compound	symmetry	case	theory	remark	result
PtNi3SiGe3	#6	-1.2% biaxial strain in the (001) plane	DFT (PBE)	-	density of states within about 0.2 eV of the Fermi level 0.347 states/eV per atom
CrBr2	C2/m	at 3 GPa	DFT (PBE)	not the ground state	largest spin moment on one atom 3.733 μB
LaScO3 (lanthanum scandate)	#12	-1.5% biaxial strain in the (100) plane, other dimensions held	r2SCAN meta-GGA	-	mean distance to the nearest neighbour 2.089 Å; shortest distance from Sc to its first shell of neighbours 1.981 Å; longest distance from Sc to its first shell of neighbours 2.216 Å
ZrHg3	#221	-	PET-MAD-S 1.6 (machine-learned potential)	-	energy of formation -0.1 eV/atom